First-principles data

According to r²SCAN, a Si dangling bond (backed by three Si, a centre of the Pb family) with added F near the interface of interface model 3 of SiO$_2$ on Si(001) (0.9 Å into the Si from interface 1) (remark: one site in one model; shallow levels aren't counted; a lower structure may be missing) has a charge state of lowest formation energy over the whole Si band gap of 0.00 e.